Q: What does HSE give for Sr5Sb2OTe in P4/mmm?
A: The electron band mass is 0.25 m_0.

Task: estimate the SG4 result for the La-Sc-Rh-Zn compound La2ScRhZn2 in I4/mmm.
Answer: cell volume per atom 22 A^3/atom

Q: What does PET-MAD-S 1.6 (machine-learned potential) give for MgWS4 (magnesium tungsten sulfide) in P2/c (under biaxial strain of -4.5% in the (100) plane, other dimensions fixed)?
A: The strain-induced change in total energy is 50.80 meV atom⁻¹ and the mean in-plane stress (negative in compression) is -9.937 GPa.

Q: What does r²SCAN give for CaTi2Pt3 in P4/mmm?
A: The E_form is -0.9 eV per atom.

Task: estimate the GGA-PBEsol result for SrCaOTe in P63mc.
Answer: lowest optical phonon frequency at Γ (imaginary shown as negative) 45.37 cm⁻¹, relative permittivity εr (electronic contribution, averaged over directions) 4.906 and directionally averaged long-wavelength refractive index 2.215

Q: What does GGA-PBEsol give for Ba4In2AlGaO10 in Imm2 (remark: doubtful)?
A: The hole conductivity effective mass (directional harmonic mean) is 0.697 m_0.

Q: What does RPA@r2SCAN give for LiMgHgP (lithium magnesium mercury phosphide) in F-43m?
A: The E_form is -0.3 eV per atom.

Task: estimate the r²SCAN result for ScAsO3 in R3m.
Answer: relative permittivity εr (electronic contribution, averaged over directions) 3.747, directionally averaged long-wavelength refractive index 1.936 and optical anisotropy Δn (ne − no) -0.127

Task: estimate the HSE result for InAl3AsSb3 in R3m.
Answer: calculated smallest direct gap 0.436 eV and hole conductivity effective mass (directional harmonic mean) 0.173 m_0

Q: What does r²SCAN give for wurtzite InAs in P63mc (-1.5% biaxial strain in the (0001) plane)?
A: The ε⊥ (normal to the (0001) plane) is 0.808 %.

Task: estimate the GGA-PBEsol result for Sc3GaSe4Te2 in C2.
Answer: E_form -1.2 eV per atom

Q: What does r²SCAN give for CuAgB2S2Se2 in C2 (under biaxial strain of +1.6% in the (010) plane, other dimensions fixed) (remark: without LO-TO splitting)?
A: The highest optical phonon frequency at Γ is 623 cm⁻¹.

Task: estimate the LAK result for Au2CuAl in P4/mmm.
Answer: cell volume per atom 16 A^3/atom

Q: What does CAM-B3LYP give for Cd3HgZn2Se6 (cadmium mercury zinc selenide) in P1 (remark: doubtful: it includes the strain energy of another functional's geometry)?
A: The energy of mixing ΔE_mix (reference states: Cd2ZnSe3 and Hg2ZnSe3, both in space group Imm2) is 0.195 meV atom⁻¹.

Q: What does HSE give for the Co-Pd-Al compound Co2PdAl3 in P4/mmm?
A: The K0 is 188 GPa.

Q: What does r²SCAN give for LiSrP (lithium strontium phosphide) in P-6m2 (under biaxial strain of +2.4% in the (11-20) plane, other dimensions fixed) (remark: without LO-TO splitting)?
A: The highest optical phonon frequency at Γ is 411 cm⁻¹.